Simulation summary

Compound, Symmetry, Case, Theory, Remark, Result
Co4As4SeS3, R3, -, PBE0-1/3, -, calculated E_g 2.93 eV
MgPd2Ga, Fm-3m, -, WC, -, formation energy -0.72 eV/atom
AlCaGa3O7, No. 1, -, DFT-PBEsol, without LO-TO splitting, highest phonon wavenumber at q = 0 (without LO–TO splitting) 853 1/cm
Ga4PAsSb2, Pmm2, +1.5% uniaxial strain along [010], DFT-PBEsol, -, strain energy E_s 1.597 meV atom⁻¹; axial stress under uniaxial loading (tensile positive) 1.397 GPa